Simulation summary

## gas-phase dissociative electron attachment e⁻ + PCl2(OiPr) → PCl(OiPr)⁻ + Cl
r2SCAN-D4//ωB97X-D3(BJ) results
remark: not checked against measurements
thermochemical onset at 0 K: 2.61 eV

## the gas-phase dissociative electron attachment e⁻ + CFBr2I → CBr2I + F⁻
r2SCAN-D4//ωB97X-D3(BJ) results
remark: not checked against measurements
thermochemical onset at 0 K: 0.97 eV